DFT (r2SCAN) predicts that pyrite-type ZnS2 (T = 300 K) has a frequency below which phonons contribute 50% of κL in 100 nm grains of 63 cm^-1 and a frequency below which phonons contribute 90% of κL in 100 nm grains of 186 cm^-1. HSE06 with spin–orbit coupling predicts that hexagonal BaAu2 (space group P6/mmm, No. 191) has a σ/τ (undoped, 300 K) of 380 ×10¹⁸ per Ω m s, a σ/τ (undoped, 600 K) of 380 ×10¹⁸ per Ω m s and a σ/τ (undoped, 900 K) of 380 ×10¹⁸ per Ω m s. r2SCAN+U and HSE06 gives rhombohedral LiUO3 (space group R3c, No. 161) (remark: signs depend on the cell's orientation) a piezoelectric tensor component e15 of -0.23 C/m², a piezoelectric tensor component e22 of -0.09 C/m², a piezoelectric tensor component e31 of -2.88 C/m² and a piezoelectric tensor component e33 of -3.44 C/m². DFT (r2SCAN) gives HfPN3 (space group C2/c) an ω_max of 1199 cm^-1, a zone-center wavenumber νLO of the highest longitudinal mode of 1162 cm^-1, a mean vibrational frequency of 511 cm^-1, an equivalent Debye temperature for the first phonon frequency moment of 980 K, a largest gap in the vibrational density of states (VDOS) of 106 cm^-1 and a zero-point energy correction of 95.0 meV per atom.